ωB97M-V//r²SCAN+rVV10 gives CF4 adsorbed on Si(100)-(2×1), with one F on each dimer atom (coverage 0.85 per nm², intact) (remark: not checked against measurements) an adsorption energy (negative if bound) of -0.25 eV.

r²SCAN+rVV10 gives EtI adsorbed on amorphous SiO2 with 4.1 Si-CH3 per nm² (coverage 0.69 × 10¹⁴ cm⁻², molecular state) (remark: not checked against measurements; one small patch, and a learned potential made the glass) an adsorption energy (negative if bound) of -0.50 eV.